tetragonal nitinol (TiNi) (P4/mmm, No. 123) | DFT (PBEsol) (remark: doubtful: the cell and its end members may not have kept one structure) | energy of mixing from Ti and Ni in the Fm-3m structure -395.7 meV/atom